DFT results

compound & case & theory & remark & result \\
\hline
CH₄* → CH₃* + H* on Si-terminated HfSi(210) (b < c < a) & - & optB88-vdW//rev-vdW-DF2 & the same calculation in rev-vdW-DF2 missed its lab check & activation barrier from the adsorbed reactant 1.13 eV; energy of the transition state relative to the gas-phase reactant 0.82 eV \\
*SiCl₂ → *SiCl + *Cl over Ir(111) & - & rev-vdW-DF2 & this method missed its lab check & activation barrier from the adsorbed reactant 0.19 eV; energy of the transition state relative to the gas-phase reactant -3.35 eV \\
reaction Sc(cyclo[CCHCHCHCH])(Me-amd)(Cp)* → Sc(Me-amd)(Cp)* + cyclo[CCHCHCHCH]* on Al/Sc-terminated Al3Sc(111) & Me-amd: N,N'-dimethylacetamidinate & optB88-vdW//rev-vdW-DF2 & the same calculation in rev-vdW-DF2 missed its lab check & activation barrier from the adsorbed reactant 0.53 eV \\
reaction RhCl(CO)₂* → RhCl(CO)* + CO* on Si-terminated MnP-type RhSi(011) (axes b < a < c) & - & RPBE//rev-vdW-DF2 & it probably has a faster way to split; DFT didn't follow the whole path & activation barrier from the adsorbed reactant 0.13 eV; energy of the transition state relative to the gas-phase reactant -1.87 eV \\
decomposition of surface-bound Al(C₂H₅)F₂ to surface-bound AlF₂ and C₂H₅ on aluminum-terminated Al₃Ta(110) & - & r²SCAN+rVV10//rev-vdW-DF2 & the same calculation in rev-vdW-DF2 missed its lab check & activation barrier from the adsorbed reactant 0.98 eV; energy of the transition state relative to the gas-phase reactant -1.47 eV \\
I atom transfer from adsorbed SiCl₃I to the Si-terminated CoSi₂(111) surface, leaving SiCl₃* & - & optB88-vdW//rev-vdW-DF2 & the same calculation in rev-vdW-DF2 missed its lab check & activation barrier from the adsorbed reactant 0.59 eV; energy of the transition state relative to the gas-phase reactant -0.02 eV \\
H atom transfer from adsorbed CH₂NH₂ to the Al-terminated RuAl(100) surface, leaving CHNH₂* & - & RPBE//rev-vdW-DF2 & - & activation barrier from the adsorbed reactant 1.63 eV \\
the reaction MoCpN(CO)2* → MoCp(CO)2* + N* on Mo(110) & - & rev-vdW-DF2 & this method missed its lab check; the saddle has no imaginary mode on a rigid slab & activation barrier from the adsorbed reactant 0.93 eV \\